First-principles data

Calculations on an O atom (neighbours In at 2.09 Å (which has 5 O), In at 2.19 Å (6 O), In at 2.28 Å (6 O), In at 2.34 Å (5 O); 2.37 Å from the defect) at an O vacancy (charge +2; the missing O was bonded to 3 In and 1 Zn; nearest metals Zn at 2.1 Å, In at 2.2 Å, In at 2.5 Å, In at 2.7 Å and Zn at 3.4 Å) in indium zinc oxide (amorphous, 1 In per 1 Zn) with LAK ΔSCF on r2SCAN geometries (remark: not checked against measurements; a learned potential made the glass; without the cell's charged background, about 0.2 eV higher per unit of positive charge) yield an O 1s core-level binding energy shift relative to the O average in the defect-free film of 0.26 eV.

With PBE0-D3(BJ)/SMD//B3LYP-D4, we obtain for the reaction of HF with GeCl3–OGeH3 (model compound for GeO2) that cleaves the Ge–O linkage in aqueous solution (3 added explicit waters, c(etchant) = 1 mol/L, along the associative path) (remark: this method missed its lab check) a reactant-complex free energy at 25 °C, referenced to the free reactants of 32.7 kJ/mol, a free energy of activation from the separated reactants to the first transition state at 25 °C (Ge–F bond formation with 2 hydrogen transfers) of 43.9 kJ/mol, a Gibbs free energy of the first intermediate (adduct) relative to the separated reactants at 25 °C of 21.7 kJ/mol, a ΔG(TS2, Ge–O formation + H transfer) vs. separated reactants at 25 °C of 47.5 kJ/mol, a Gibbs free energy of the second intermediate (adduct) relative to the separated reactants at 25 °C of 18.1 kJ/mol and a ΔG‡ for Ge-O cleavage with H transfer via TS3 measured from the separated reactants at 25 °C of 46.9 kJ/mol.

Calculations on the reaction Ru(tmm)(CO)3 → Ru(tmm)(CO)2* + CO* (Ru(tmm)(CO)3 = tricarbonyl(trimethylenemethane)ruthenium) at a full inhibitor layer of 1,2,4-triazole (bound by triazole → C2H3N3*; 3.8 per nm²) on bare Ru(0001) surface (1.57 nm² supercell, gas pressure 10 Pa) with transition-state theory on optB88-vdW//r2SCAN+rVV10 (remark: not checked against measurements; an unconfirmed saddle; the inhibitors move aside, over an unknown barrier; with estimated vibrations) yield an activation energy for reaction out of the adsorbed state from the Arrhenius equation at 250 °C of 0.93 eV, a decadic logarithm of the rate coefficient in s⁻¹ for reaction out of the adsorbed state at 250 °C of 3.5, a log10(k_−1/s⁻¹) for the reverse step at 250 °C of 0.2 and a base-10 logarithm of the per-site forward rate in s⁻¹ at 250 °C, assuming no reverse reaction of -3.4.

With PBE0-D3(BJ), we obtain for gaseous Zr(iPr)Cl3 a molecular dipole moment of 2.07 D, a highest occupied molecular orbital (HOMO) energy of -7.45 eV, a calculated ΔE_HOMO-LUMO of 5.31 eV, a ZPE correction to the electronic energy of 249.8 kJ/mol, a S°(298 K) of 454 J/(mol K) and an ω of the strongest IR band (harmonic) of 419 1/cm.

With r²SCAN, we obtain for an In atom (with a share of the trapped electrons; neighbours O at 2.11, 2.13 and 2.17 Å; nearest metal Zn at 2.63 Å; 1.23 Å from the defect) at an O vacancy (charge 0; the missing O was bonded to 1 In and 2 Zn; nearest metals In at 1.2 Å, Zn at 2.3 Å, Zn at 2.4 Å, In at 3.0 Å and Zn at 3.1 Å) in non-crystalline In–Ga–Zn oxide with [In]:[Ga]:[Zn] = 2:1:3 (remark: not checked against measurements; a learned potential made the glass; includes a lasting rearrangement of the glass; with the core hole its sign may differ) a ΔEB(In 1s, initial state) with respect to the pristine-film In average of 0.47 eV and an In 1s binding energy shift without final-state effects, relative to the same atom in the absence of the defect of 0.19 eV.

With B2GP-PLYP-D3(BJ)//ωB97X-D3(BJ), we obtain for the gas-phase dissociative electron attachment e⁻ + TeCl(NHMe) → Te(NHMe)⁻ + Cl (remark: not checked against measurements) an Eth (thermochemical, 0 K) of 1.20 eV.

Calculations on the electron-induced dipolar dissociation of gaseous C2H5Br into Br⁻ and C2H5⁺ (parent molecule: bromoethane) with r2SCAN-D4//ωB97X-D3(BJ) (remark: not checked against measurements) yield an Eth (thermochemical, 0 K) of 7.78 eV.

Calculations on an O atom (in C4H10AlO; bonded to C and Al, and to Si of the surface) of reacted AlMe2(OiPr) (split into C4H10AlO (on Ni and Si) and CH3 (on Si)) on bare NiSi(010), in the setting Pnma, whose b is the shortest axis (coverage 0.44 per nm²) with RPBE ΔSCF on r2SCAN+rVV10 geometries (remark: its lab check passed, but had no case like this; the thin slab distorts; the surface is metastable, as it has a lower form; other products may be lower) yield a BE(O 1s) relative to the Fermi edge with single-line experimental calibration of 532.46 eV.